Calculated properties

HSE run on hafnon (hafnium orthosilicate), complex formed by a vacant O site and Ti substituting for Hf (VO–TiHf), charge +1, spin 1/2, about Cs symmetry, nucleus: Ti with 7 O at 2.02 to 2.50 Å, part of the defect and with the most spin (remark: transition-metal guests' couplings missed their lab check; the orbital term is left out, and may be large) finished: dipolar hyperfine constant T for ⁴⁷Ti (A∥ = a_iso + 2T) = 16.9 MHz
PBEsol on HSE06 geometries run on MgO (space group Fm-3m), Al on Mg's site next to Ti on Mg's site, charge 0, spin 3/2, about C2v symmetry, nucleus: Ti with 6 O at 2.23 to 2.24 Å, part of the defect and with the most spin (remark: transition-metal guests' couplings missed their lab check; not a gapped ground state in this method; the orbital term is left out, and may be large) finished: dipolar hyperfine constant T for ⁴⁷Ti (A∥ = a_iso + 2T) = -0.81 MHz
r²SCAN on HSE06 geometries run on baddeleyite (zirconium dioxide), complex formed by Ti substituting for Zr and N substituting for O (TiZr–NO), charge 0, spin 1/2, on the O site with 3 Zr at a mean 2.09 Å, about C1 symmetry, nucleus: Ti with 6 O at 1.86 to 2.35 Å and 1 N at 1.96 Å, part of the defect, 1.96 Å from the atom with the most spin (remark: transition-metal guests' couplings missed their lab check; this charge is never the stable one; the orbital term is left out, and may be large; in a test radical the isotropic part was over 25% off the all-electron value) finished: dipolar hyperfine constant T for ⁴⁷Ti (A∥ = a_iso + 2T) = -0.36 MHz
HSE run on 4H-silicon carbide, complex formed by Ti substituting for Si and Mg substituting for Si (TiSi–MgSi), 4H polytype, charge 0, spin 1, on the quasi-cubic site of Si and the quasi-cubic site of Si, about C1 symmetry, nucleus: Ti with 4 C at 1.91 to 2.03 Å, part of the defect, 4.98 Å from the atom with the most spin (remark: transition-metal guests' couplings missed their lab check; the ground state is unsure; the orbital term is left out, and may be large) finished: dipolar hyperfine constant T for ⁴⁷Ti (A∥ = a_iso + 2T) = 0.22 MHz